{"compound": "CoSi2", "space_group": "Fm-3m", "system": "interstitial Os", "method": "PBEsol on r2SCAN geometries", "remark": "not checked against measurements", "solution energy of Os relative to bulk Os [eV]": 0.30}
{"compound": "HZO", "space_group": "P21, no. 4", "system": "Pt interstitial defect (Pt_i), alloy with ordered site occupancies", "method": "DD-RSH-CAM", "remark": "a further charge may be stable; a lower state may be missing; the guest may have taken a host atom's site; this method missed its lab check", "lowest stable defect charge state [e]": -4}